First-principles data

DFT-LDA predicts that an antiparallel bilayer of boron phosphide on WS2 midway between AbA Ba and AbA Cb stacking (stacking listed bottom to top, anions in uppercase, layers strained to a common in-plane lattice constant) (remark: not checked against measurements) has an energy relative to AbA Ba stacking of -5.26 meV per unit cell, an interlayer gap Δz between the interfacial atomic planes of 3.362 Å and a potential step (top vacuum minus bottom vacuum) of 160.1 mV.